{"formula": "tetragonal Mn₃Ge (manganese germanide)", "sg": "I4/mmm, No. 139", "case": "Ni substitutional on Mn (site 1 of 2), 1 in 24", "xc": "DFT (r2SCAN)", "remark": "doubtful", "substitution energy [eV]": 0.17}
{"formula": "Y4Ga3Al", "sg": "Pmm2", "case": "neutral Al interstitial, 32-atom cell", "xc": "DFT (r2SCAN)", "remark": "doubtful: a label or description may not fit the structure that was computed", "density of states within about 0.4 eV of the Fermi level [states/eV per atom]": 0.671}